First-principles data

According to r²SCAN on HSE06 geometries, the Ga(Al)–O(N) complex in wurtzite AlN in P63mc (charge 0, spin 1/2, about Cs symmetry, nucleus: Al with 4 N at 1.87 to 1.90 Å, 3.09 Å from the atom with the most spin, mean of 2 alike) (remark: this charge is never the stable one; the isotropic part lacks core polarization) has an a_iso(²⁷Al) of 19.4 MHz and a ²⁷Al anisotropic hyperfine constant b (A∥ = a + 2b) of 1.04 MHz.
At the r²SCAN on HSE06 geometries level, a Ta(i) center in α-Al2O3 (charge +2, spin 1/2, about Ci symmetry, nucleus: Al with 6 O at 1.80 to 2.01 Å, 2.9 Å from the atom with the most spin, mean of 2 alike) (remark: this charge is never the stable one; the isotropic part lacks core polarization) shows an a_iso(²⁷Al) of 8.92 MHz and a ²⁷Al anisotropic hyperfine constant b (A∥ = a + 2b) of 0.54 MHz.